Calculated properties

Bi diffusion along the Σ5(210)[001] STGB in fcc Ir by RPBE (remark: the same calculation in r2SCAN missed its lab check) => E_m of the Bi–vacancy complex on Ir sites, ∥ [001] 2.89 eV, E_m of the Bi–vacancy complex on Ir sites, ∥ [1-20] 3.35 eV, migration energy of the Bi interstitial or interstitialcy along [001] 2.23 eV, migration energy of the Bi interstitial or interstitialcy along [1-20] 2.23 eV